Calculated properties

Ir3Zn2 in R-3m by PET-OMAD-S (machine-learned potential) => E_f -0.10 eV per atom
In3AlGa2P6 in Cm by r2SCAN => E_f -0.46 eV per atom
Pd2PtF9 in P321 by r2SCAN-L (remark: doubtful: it includes the strain energy of another functional's geometry) => E_f -1.30 eV per atom
Sn2GeSi4C3 in Cm by HSE06 (remark: doubtful: it includes the strain energy of another functional's geometry) => E_f 0.36 eV per atom
GaB2As2Sb in Imm2 by r2SCAN-L (remark: doubtful: it includes the strain energy of another functional's geometry) => E_f 0.10 eV per atom
AlGa3Te2SSe in Cm by PET-OMAD-S+D3(BJ) (machine-learned potential) => E_f -0.43 eV per atom
Sr2Au3 in Cmcm by PET-OMAD-S (machine-learned potential) => E_f -0.68 eV per atom
Ir2Sb2SeS in P21 by revTPSS (remark: doubtful: it includes the strain energy of another functional's geometry) => E_f -0.44 eV per atom
Mg2ScCu in I4/mmm by HSE06 (remark: doubtful: it includes the strain energy of another functional's geometry) => E_f -0.13 eV per atom
FePtCu2 in I-4m2 by HSE06 (remark: doubtful: it includes the strain energy of another functional's geometry) => E_f -0.22 eV per atom
CuAgO2 in I4122 by r2SCAN => E_f -0.43 eV per atom
BiNbO4 in Cmc21 by SevenNet-0 (machine-learned potential) => E_f -2.09 eV per atom
TaS5 in P21/m by mBEEF (remark: doubtful: it includes the strain energy of another functional's geometry) => E_f -0.39 eV per atom
TiNb2Si6 in C222 by SG4 => E_f -0.76 eV per atom
Ca3Ni7SiGe in R3m by MACE-MPA-0 (machine-learned potential) => E_f -0.37 eV per atom
Sn2GeS2Se4 in C2/m by r2SCAN+D3(BJ) => E_f -0.39 eV per atom
InAl3GaP3As2 in Cm by PBEsol => E_f -0.41 eV per atom
ZrPt2Si2 in P4/nmm by HSE06 (remark: doubtful: it includes the strain energy of another functional's geometry) => E_f -1.06 eV per atom
Mg2YPd4Al in R-3m by r2SCAN => E_f -0.80 eV per atom
Ni5Pt3Si4 in I-42m by PBEsol => E_f -0.58 eV per atom
NiCuAl2 in R3m by PBEsol => E_f -0.11 eV per atom
La2PtGa in P21/m by MACE-MPA-0 (machine-learned potential) => E_f -0.86 eV per atom
SrMn2F6 in P-31m by optB88-vdW (remark: doubtful: it includes the strain energy of another functional's geometry) => E_f -3.15 eV per atom
ScPt2Zn2Ga2 in R-3m by PBEsol => E_f -0.67 eV per atom